Simulation summary

* SiO2(101) (α-cristobalite, 4.9 single silanols/nm²), band of the O-H stretch of hydrogen-bonded OH bonded to Hf and Si (one mode per cell) at the reacting site after the step Ge-O-H* + HfCl4 → Ge-O-HfCl3* + HCl (earlier: GeCl4 binds at O-H and loses Cl as HCl, then H2O replaces the grafted group's Cl with OH, releasing HCl (three times)), 1.6 nm² cell: r²SCAN+rVV10 (remark: the product may have lower forms) mean length of the bonds involved in the stretch 0.985 Å, Cartesian harmonic force constant k coupling the two atoms along their bond 39.7 eV/Å², H-bond contact distance between H and O 2.02 Å